Calculated properties

Q: What does r2SCAN+SOC give for P-site Se (site 5 of 8) in Ga$_3$In$_5$P$_8$ (No. 8) (1 in 24) (remark: doubtful: it includes the strain energy of another functional's geometry)?
A: The substitutional energy is 0.30 eV.

Q: What does r2SCAN meta-GGA give for Al-site Sn (site 1 of 3) in Al$_9$Pd$_{13}$ (No. 164) (1 in 18) (remark: doubtful)?
A: The substitutional energy is 0.92 eV.